DFT results

Formula  Symmetry  Functional  Density of states at the Fermi level [per eV per atom]
ScCo3C  Pm-3m  r²SCAN  0.45